Crystal  Space group  Functional  off-diagonal share of the lattice thermal conductivity at room temperature from r2SCAN Boltzmann transport [%]  Maximum-to-minimum directional phonon thermal conductivity ratio at room temperature from the r²SCAN functional  κ_lat along the lowest-conductivity axis (T = 300 K, r²SCAN) [W m⁻¹ K⁻¹]  Mean relative phonon linewidth at room temperature (r2SCAN) [%]  Orientation-averaged phonon thermal conductivity at room temperature from r²SCAN Boltzmann transport calculations [W m⁻¹ K⁻¹]
Zn2SiO4-III  Pnma  Boltzmann equation in r2SCAN  1.92  1.45  8.80  1.2  11.41